With PET-MAD (a learned potential), we obtain for a (10-13) grain boundary in Ru with C in hole 1 and C in hole 2 an E_seg per defect of -0.393 eV, a grain boundary excess energy of 0.0571 J/m^2 and an excess volume of 0.464 Å.

Calculations on a Σ5 twist (100) grain boundary in Cu with S in hole 1 and O in hole 2 and S for its tight atom with PET-MAD (a learned potential) yield an E_seg per defect of -0.373 eV, a grain boundary excess energy of 0.26 J/m^2 and an excess volume of 1.25 Å.

With PET-MAD (a learned potential), we obtain for the S-doped Mo Σ3(110) twist GB (dopant on the small-volume substitutional site) an E_seg per defect of -0.824 eV and an excess volume of 0.669 Å.

With PET-MAD (a learned potential), we obtain for a 2-fold supercell of the Σ5(210) GB in Cu containing C at interstitial position 1 an E_seg per defect of -0.697 eV, a grain boundary excess energy of 0.581 J/m^2 and an excess volume of 0.424 Å.

With PET-MAD (a learned potential), we obtain for a Σ17(410) molybdenum grain boundary with boron segregated to interstitial site 1 an E_seg per defect of -3.33 eV, a grain boundary excess energy of 0.549 J/m^2 and an excess volume of 0.275 Å.

With LDA (VASP, on a learned potential's structure), we obtain for a Σ7 (111) twist grain boundary in Cu with vacancies at both its most open site and its most crowded site an E_seg per defect of -0.446 eV and a grain boundary excess energy of 1.17 J/m^2.

With PET-MAD (a learned potential), we obtain for a (20-23) grain boundary in Ru with S in hole 1 and S for its roomy atom an E_seg per defect of -1.32 eV, a grain boundary excess energy of 0.116 J/m^2 and an excess volume of 0.959 Å.

With LDA (VASP, on a learned potential's structure, mesh ang: 48), we obtain for a Σ13(510) grain boundary in W with B in hole 1 and B in hole 3 an E_seg per defect of -3.27 eV.

With PET-MAD (a learned potential), we obtain for a Σ11(113) grain boundary in copper with sulfur replacing the host atom at the most spacious site an E_seg per defect of 0.143 eV, a grain boundary excess energy of 0.56 J/m^2 and an excess volume of 1.60 Å.

Calculations on a (10-11) grain boundary in Ru with O in hole 3 and O for its tight atom, in a 3-fold cell with PET-MAD (a learned potential) yield an E_seg per defect of -0.657 eV, a grain boundary excess energy of -0.134 J/m^2 and an excess volume of 0.449 Å.

With r2SCAN, we obtain for a Σ11(113) rhodium grain boundary containing an interstitial silicon impurity at site 1 an E_seg per defect of -0.366 eV, a grain boundary excess energy of 0.0133 J/m^2 and an excess volume of 1.02 Å.

Calculations on a Σ5(210) Cu grain boundary with O at interstitial sites 1 and 2 (2-fold supercell) with PET-MAD (a learned potential, grain ang: 16, relaxed ang: 12) yield an E_seg per defect of -0.999 eV, a grain boundary excess energy of -0.14 J/m^2 and an excess volume of 0.835 Å.